Calculated properties

CoSi2 [Fm-3m], free-standing 1.24 nm thick (100) film, 9 atomic layers, both faces Si-terminated, with 7.1 N atoms/nm² adsorbed in an ordered layer on the top face, 300 K, current along [011], by projection on atomic spheres by r2SCAN -> share of the ballistic conductance (layer 6 from the top, Co) 18.0 %, share of the ballistic conductance (layer 7 from the top, Si) 5.2 %, share of the ballistic conductance (layer 8 from the top, Co) 27.4 %, share of the ballistic conductance (layer 9 from the top, Si) 14.1 %
Cu [Fm-3m], free-standing 1.14 nm thick (110) film, 9 atomic layers, 300 K, current along [1-10], by projection on atomic spheres by r2SCAN -> share of the ballistic conductance (layer 1 from the top) 10.7 %, share of the ballistic conductance (layer 2 from the top) 11.4 %, share of the ballistic conductance (layer 3 from the top) 11.3 %, share of the ballistic conductance (layer 4 from the top) 10.6 %, share of the ballistic conductance (layer 5 from the top) 12.0 %
NiAl [Pm-3m], free-standing 1.21 nm thick (110) film, 6 atomic layers, with 8.6 N atoms/nm² adsorbed in an ordered layer on the top face, 300 K, current along [001], by projection on atomic spheres by r2SCAN (remark: the adsorbed layer is unstable against desorbing as molecules) -> share of the ballistic conductance (layer 6 from the top, Al/Ni) 17.4 %